Computed values

We ran BEEF-vdW on Ir4Ru5Ni (P4/mmm) and found that its computed band gap is 0.00 eV.
We ran HSE06 hybrid DFT on orthorhombic Ga₂Al₂B₃N₇ (Imm2) and found that its computed band gap is 3.76 eV.
We ran GAM on trigonal Pd₂NiSi₂ (P3m1) (remark: doubtful: it relaxed to a cell whose proportions differ from the given one's by over 8%) and found that its computed band gap is 0.00 eV.
When monoclinic AgAuCdO₂ (C2/c) is calculated with mBJ, the computed band gap is 0.84 eV.
When tetragonal Cd₃Hg₂S₃Te₂ (I4̄m2) is calculated with DFT (PBEsol), the computed band gap is 0.00 eV.
When tetragonal SiIn (I4̄m2) is calculated with DFT (PBEsol), the computed band gap is 0.00 eV.
When hexagonal ZrO (P-62m) (at 5 GPa) is calculated with HSE12s, the computed band gap is 0.00 eV.
We ran HSE06 hybrid DFT on ErZrCo2 (Fm-3m) (-3% biaxial strain in the (110) plane) and found that its computed band gap is 0.00 eV.